DFT results

reduced-density amorphous InGaZnO₄ (ρ = 5.24 g cm⁻³), O atom (bonded to 2 In and 1 Zn; 3.81 Å from the defect) at an O vacancy holding one H (charge -1; as H on metal; the missing O was bonded to 2 In, 1 Ga and 1 Zn; nearest metals Zn at 1.8 Å, Ga at 1.9 Å, In at 2.0 Å, In at 2.6 Å and In at 3.8 Å); HSE06 on r2SCAN geometries (remark: such values missed their lab check; a learned potential made the glass; it may ionize in a larger cell; metals trap two of the electrons, and in HSE06 such forms are almost never as stable as charge +1); C_Q (e²qQ/h) of ¹⁷O 5.27 MHz